Computed values

When the band of the O-H stretch of weakly hydrogen-bonded OH bonded to Hf and Si (one mode per cell) at the reacting site after the step In-O-H* + HfCl4 → In-O-HfCl3* + HCl (earlier: InMe3 binds at O-H and loses Me as CH4, then H2O replaces the grafted group's Me with OH, releasing CH4 (twice)) on hydroxylated (101) face of α-cristobalite SiO$_2$ with 4.9 OH nm⁻² present as single silanols (1.6 nm² cell) is calculated with rev-vdW-DF2 (remark: not checked against measurements; the product may have lower forms), the per-cell infrared absorption intensity for light polarized normal to the surface is 0.4 km/mol.
When the band of the rock of NH2 bonded to Si (the lower in wavenumber of 2 such; 2 modes per cell) at the reacting site after the step N-H* + MoCl5 → N-MoCl4* + HCl on β-Si3N4(0001) with 6.0 NH2 and 6.0 NH per nm² (1.5 nm² cell) is calculated with rev-vdW-DF2 (remark: not checked against measurements; other bonds also changed, which the equation doesn't show; the product may have lower forms), the per-cell infrared absorption intensity for light polarized normal to the surface is 1.4 km/mol.
When the band of the scissor of CH2 bonded to two C (one mode per cell) at the reacting site after the step Si-H* + Ru(EtCp)(dmpd) → Si-Ru(EtCp)* + Hdmpd (dmpd = 2,4-dimethylpentadienyl) on H-terminated Si(100)-(2×1) (one H per dimer atom) (1.2 nm² cell) is calculated with PBEsol (remark: not checked against measurements; the product may have lower forms; rough, from few k-points), the in-plane IR intensity per cell (x + y) is 6.1 km/mol.
When the band of the symmetric Mo-O stretch of O bonded to Mo and Ru (one mode per cell) at the reacting site before the step MoO2Cl* → MoO2* + Cl* (earlier: MoO2Cl2 dissociates at its bond to Cl) on Ru(0001) with no preadsorbed species (1.0 nm² cell) is calculated with r2SCAN+rVV10 (remark: not checked against measurements), the per-cell infrared absorption intensity for light polarized normal to the surface is 1.3 km/mol.